DFT results

r2SCAN molecular dynamics predicts that the recoil ejection of S from the surface of reconstructed clean m-HfO$_2$(001) surface, subsequently with S substituted for O at 11.4 nm⁻² (T = 0 K, cell area A = 1.06 nm², outward recoil ⊥ surface, S bound to 6 substrate Hf atoms, height −1.84 Å relative to the topmost atom) (remark: not checked against measurements) has an outward kinetic energy left to the S once it has escaped (estimated after a recoil of 10.09 eV) of 0.11 eV, an outward kinetic energy left to the S once it has escaped (estimated after a recoil of 10.5 eV) of 0.67 eV and an outward kinetic energy left to the S once it has escaped (estimated after a recoil of 11.96 eV) of 2.50 eV.